{"formula": "SrCu2InS4", "sg": "I-42m", "xc": "DFT (r2SCAN)", "width of hyperbolic range [eV]": 0.28, "mean interband ε2 from 800 to 2500 nm": 1.5}
{"formula": "Ho2Ni3Si5", "sg": "Ibam", "xc": "DFT (r2SCAN)", "elastic constant (C44) [GPa]": 99.9, "elastic constant (C55) [GPa]": 84.9, "elastic constant (C66) [GPa]": 107}
{"formula": "PuI3", "sg": "Cmcm", "xc": "r²SCAN+rVV10", "magnetisation [T]": 0.39}
{"formula": "Ti2NiAl", "sg": "P4/mmm", "xc": "DFT (r2SCAN)", "mean interband ε2 from 800 to 2500 nm": 36}